Simulation summary

One CO2 molecule in amorphous SiO2 (densified) (at one cell's lowest site, centred 2.48 Å from the nearest atom of the undisturbed glass, closest contact C to O 2.58 Å) was studied in r2SCAN on r2SCAN+rVV10 geometries (remark: not checked against measurements; the glass is a bond-switching model), where its solution energy E_sol (gas-phase reference, negative = bound) equals 0.28 eV. Within r2SCAN+rVV10 on rescaled r2SCAN geometries, P trapped at a vacancy of Ti in TiSi2 (Fddd) (P next to 7 Si and 4 Ti, one Si atom moved from its own site to a site of Ti, including the vacancy's formation, P taken from PH3 with release of H2, removed Ti referred to the pure element) (remark: not checked against measurements) is found to have a dissolution energy neglecting zero-point vibrations of 4.10 eV and a solution energy including r2SCAN zero-point energy of 3.90 eV. A zinc-on-silicon substitution in Ti5Si3 (P63/mcm) (rich limits set by the pure elements or spontaneous vacancies, ignoring other compounds) was studied in optB86b-vdW on r2SCAN geometries (remark: not checked against measurements), where its solution energy of Zn under Ti-rich conditions, relative to bulk Zn equals -0.24 eV and its solution energy of Zn under Si-rich conditions, relative to bulk Zn equals 1.82 eV. Within RPBE on rescaled r2SCAN geometries, O trapped at a vacancy of N in TaN (P-6m2) (O next to 6 Ta and 8 N, including the vacancy's formation, O taken from H2O with release of H2, removed N referred to the pure element) (remark: not checked against measurements) is found to have a dissolution energy neglecting zero-point vibrations of 1.78 eV and a solution energy including r2SCAN zero-point energy of 1.57 eV. A silver-on-carbon substitution in TiC (Fm-3m) (rich limits set by the pure elements or spontaneous vacancies, ignoring other compounds) was studied in RPBE on r2SCAN geometries (remark: not checked against measurements), where its solution energy of Ag under Ti-rich conditions, relative to bulk Ag equals 4.46 eV and its solution energy of Ag under C-rich conditions, relative to bulk Ag equals 4.96 eV. A germanium-on-copper substitution in Al2Cu (I4/mcm) was studied in RPBE on r2SCAN geometries (remark: not checked against measurements), where its solution energy of Ge relative to bulk Ge and bulk Cu equals 1.02 eV. B trapped at a vacancy of Ru in AlRu (Pm-3m) (B next to 7 Ru and 1 Al, one Al atom moved from its own site to a site of Ru, including the vacancy's formation, B taken from B2H6 with release of H2, removed Ru referred to the pure element) was studied in r²SCAN (remark: not checked against measurements), where its dissolution energy neglecting zero-point vibrations equals 1.96 eV and its E_sol (with ZPE) equals 1.57 eV. Within r2SCAN+rVV10, one Kr atom in HfO2 in non-crystalline form (at one cell's lowest site, centred 1.68 Å from the nearest atom of the undisturbed glass, closest contact Kr to O 2.65 Å) (remark: not checked against measurements; a learned potential made the glass; bonds of the glass change) is found to have a solution energy E_sol (gas-phase reference, negative = bound) of 2.26 eV and a ZPE term in the dissolution energy of 0.03 eV. A cobalt-on-nitrogen substitution in Ti2N (P42/mnm) (rich limits set by the pure elements or spontaneous vacancies, ignoring other compounds) was studied in r²SCAN (remark: not checked against measurements), where its solution energy of Co under Ti-rich conditions, relative to bulk Co equals 1.91 eV and its solution energy of Co under N-rich conditions, relative to bulk Co equals 6.31 eV. One NO molecule in a-SiCN:H (21 at.% H, Si46N32C26H28) (at one cell's lowest site, centred 2.15 Å from the nearest atom of the undisturbed glass, closest contact N to H 2.45 Å) was studied in r2SCAN on r2SCAN+rVV10 geometries (remark: not checked against measurements; the glass is a bond-switching model; bonds of the glass change; the search can miss sites where the gas takes an electron or reacts; for the intact gas, which may also react with the glass), where its solution energy E_sol (gas-phase reference, negative = bound) equals -0.11 eV. A sodium-on-molybdenum substitution in MoSi2 (I4/mmm) was studied in r²SCAN (remark: not checked against measurements; may not be converged with the cell's size), where its solution energy of Na relative to bulk Na and bulk Mo equals 4.95 eV. A tin-on-zirconium substitution in ZrN (Fm-3m) (rich limits set by the pure elements or spontaneous vacancies, ignoring other compounds) was studied in PBEsol on r2SCAN geometries (remark: not checked against measurements), where its solution energy of Sn under Zr-rich conditions, relative to bulk Sn equals 5.78 eV and its solution energy of Sn under N-rich conditions, relative to bulk Sn equals 2.81 eV. Within rev-vdW-DF2 on r2SCAN+rVV10 geometries, one HCl molecule in Si4O5N2 in non-crystalline form (at one cell's lowest site, centred 3.14 Å from the nearest atom of the undisturbed glass, closest contact H to O 1.89 Å) (remark: not checked against measurements; a learned potential made the glass; for the intact gas, which may also react with the glass) is found to have a solution energy E_sol (gas-phase reference, negative = bound) of -0.44 eV. Within r2SCAN+rVV10 on rescaled r2SCAN geometries, a carbon interstitial defect in Al3Ti (I4/mmm) (most stable site, C next to 4 Al and 2 Ti, C taken from diamond) (remark: not checked against measurements) is found to have a dissolution energy neglecting zero-point vibrations of 0.37 eV. One CH4 molecule in H-free a-SiO_xC_y with 9 at.% C (cell composition Si42C10O64) (at one cell's lowest site, centred 3.15 Å from the nearest atom of the undisturbed glass, closest contact H to O 2.77 Å) was studied in rev-vdW-DF2 on r2SCAN+rVV10 geometries (remark: not checked against measurements; the glass is a bond-switching model), where its solution energy E_sol (gas-phase reference, negative = bound) equals -0.37 eV. Within r2SCAN on r2SCAN+rVV10 geometries, one He atom in amorphous SiO2 with one OH group to six Si (modelled as Si36O75H6) (at one cell's lowest site, centred 2.98 Å from the nearest atom of the undisturbed glass, closest contact He to O 2.98 Å) (remark: not checked against measurements; the glass is a bond-switching model) is found to have a solution energy E_sol (gas-phase reference, negative = bound) of 0.00 eV.